Computed values

compound & symmetry & system & functional & remark & net moment [μB/atom] & experiment \\
\hline
NbHf$_{2}$TiO$_{8}$ & No. 47 & +1.2% biaxial strain in the (100) plane & SCAN & - & 0.03 & - \\
CsCl-type RhMn & - & - & DFT-PBEsol & - & 2.01 & - \\
half-Heusler CoMnSb & No. 216 & - & DFT-PBEsol & - & 1.01 & saturation moment per atom 1.33 μB (C1b) \\
TaFeLaNaO$_{6}$ & No. 216 & - & DFT-PBE & - & 0.48 & - \\
Li2MnV3O8 & R3m & at 8 GPa & PW91 & - & 0.57 & - \\
In$_{2}$CuCo & No. 187 & at 12 GPa & revPBE & - & 0.14 & - \\
Mn2BiCl & P4mm & - & TPSS & - & 0.00 & - \\
NiCuCl$_{4}$ & No. 65 & - & DFT-PBE & - & 0.17 & - \\
MoVSe$_{3}$Te & No. 156 & on the lattice of WMoSe3Te & rev-vdW-DF2 & - & 0.14 & - \\
B2 CoBe & - & - & DFT-PBE & doubtful & 0.17 & - \\
MnYSi & No. 129 & - & DFT-r2SCAN & - & 0.65 & - \\
VTiHf$_{2}$O$_{8}$ & No. 8 & - & r2SCAN+rVV10 & - & 0.08 & - \\
MoSeO$_{4}$ & No. 10 & at 7.5 GPa & optB88-vdW+U & - & 0.00 & - \\
TiAl3O6 & R3 & +0.75% biaxial strain in the (0001) plane & DFT (LDA) & - & 0.10 & - \\
O3-sodium chromite & No. 166 & on the lattice of NaMoO2 & DFT-PBE & - & 0.75 & - \\
Mn$_{2}$PI & No. 156 & - & DFT-PBEsol & not the ground state & 1.91 & - \\
NiVGeSi & No. 31 & - & DFT-PBE & - & 0.21 & - \\
MnInSr$_{2}$Ge$_{2}$ & No. 62 & - & DFT-PBE & - & 0.62 & - \\
CrTiHf$_{2}$N$_{4}$ & No. 10 & - & DFT (LDA) & - & 0.12 & - \\
NbTiO$_{4}$ & No. 119 & - & RPBE & - & 0.10 & - \\
Sr2CuCoO6 & P4/mmm & -1% uniaxial strain along [100] & DFT-PBEsol & - & 0.30 & - \\
PdCrGe & No. 62 & - & DFT-PBE & - & 0.00 & - \\
Sr2NiMoO6 & I4/m & +3% uniaxial strain along [100] & r2SCAN+rVV10 & - & 0.20 & - \\
L12 triiron aluminide & No. 221 & spins ferromagnetic & DFT-PBEsol & - & 1.69 & Fe3Al (Fm-3m): saturation moment per atom 1.3 μB \\